DFT results

According to PBEsol, Hf₂Si₃C₅ [P3m1] ((112̄0) in-plane biaxial strain of +3%) (remark: without LO-TO splitting) has a highest zone-center phonon of 814 cm-1.
According to PBEsol, ScLuO₃ [P3m1] ((0001) in-plane biaxial strain of +1.6%) has a lowest optical phonon at the zone centre (negative if imaginary) of 150.2 cm⁻¹, a mean electronic relative permittivity of 4.788, a long-wavelength refractive index (mean over directions) of 2.188 and a birefringence (extraordinary less ordinary index) of -0.051.
At the PET-OMat-S (machine-learned potential) level, Rb₄ZrSe₄ [P4̄3m] ((110) in-plane biaxial strain of -1%) shows an energy relative to the unstrained cell of 0.603 meV/atom and a mean in-plane stress, positive in tension of -0.250 GPa.
According to r2SCAN, ordered MoS₀.₅Se₁.₅ [P3m1] (remark: doubtful: it includes the strain energy of another functional's geometry) has a formation energy of -0.78 eV/atom.